Computed values

Q: What does r²SCAN+rVV10 give for monoclinic Ca15Mg6Sb4As2S12(0 0 1) surface [C2/m]?
A: The surface energy is 0.7 J/m².

Q: What does r2SCAN meta-GGA give for trigonal Li4Ca4Si2S5(01-17) surface [P-3m1] (remark: perhaps lowered by a distortion)?
A: The surface energy is 0.7 J/m².

Task: estimate the r²SCAN+rVV10 result for trigonal CsReSiN4(0001) surface [P-3m1] (remark: may be polar).
Answer: surface energy 0.7 J/m²

Task: estimate the r2SCAN meta-GGA result for the (100) surface of Cd4Te3Se [Pmn21].
Answer: surface energy 0.2 J/m²